Simulation summary

| Compound | Space group | Functional | Result |
|---|---|---|---|
| Y11In6Ge4 | I4/mmm | DFT (r2SCAN) | electrons per atom (filled shells, Y 4d) 2.0; band centre from the Fermi level (filled shells, Y 4d) -1.70 eV; electrons per atom (filled shells, In 5s) 1.1; band centre from the Fermi level (filled shells, In 5s) -5.49 eV; electrons per atom (filled shells, In 5p) 2.4; band centre from the Fermi level (filled shells, In 5p) -1.86 eV |
| AgCuFeF₆ | No. 15 | r2SCAN+U | electrons per atom (filled shells, F 2p) 5.7; band centre from the valence band top (filled shells, F 2p) -4.41 eV |